CdSn₂Te₄Zn in P3m1, biaxially strained by +1% in the (0001) plane
functional: rev-vdW-DF2
V/N: 35.6 Å^3/atom

Co₂La₂Mg in Cmmm
functional: GGA-PBEsol
net magnetization: 0.28 μB per atom

AlInZr₄ in Pm
functional: r2SCAN+rVV10
near-Fermi-level density of states (DOS, window half-width ≈ 0.4 eV): 0.886 states/eV per atom

Al₄Pt₂V in R-3m, +3% [1-100] uniaxial strain, lateral dimensions fixed
functional: r²SCAN
remark: not the ground state
net magnetization: 0.00 μB per atom

Fe₃Ru₅ in P2/m
functional: r²SCAN
near-Fermi-level density of states (DOS, window half-width ≈ 0.4 eV): 1.072 states/eV per atom
highest spin moment of any atom: 2.908 μ_B

PbHgTe2 in Amm2, at 4 GPa
functional: rev-vdW-DF2
near-Fermi-level density of states (DOS, window half-width ≈ 0.2 eV): 0.431 states/eV per atom
⟨vF⟩: 4.669 10⁵ m/s

C₉H₇Sb₃ in P-1
functional: r²SCAN
remark: doubtful: it includes the strain energy of another functional's geometry
formation energy per atom: 0.35 eV atom⁻¹

HgCdSeTe in P-4m2
functional: r²SCAN
V/N: 32.2 Å^3/atom

CuMoPdPt in F-43m
functional: GGA-PBEsol
formation energy per atom: 0.06 eV atom⁻¹

C₆H₁₀INO₂ in P-1
functional: r2SCAN+D3(BJ)
computed band gap: 4.00 eV

Cd₂Hg₂MgS₅ in R3m
functional: PET-OMat-S+D3(BJ) (machine-learned potential)
V/N: 24.9 Å^3/atom

Cu₃Ni₅Sn₄Zr₄ in P-43m
functional: GGA-PBEsol
near-Fermi-level density of states (DOS, window half-width ≈ 0.4 eV): 0.353 states/eV per atom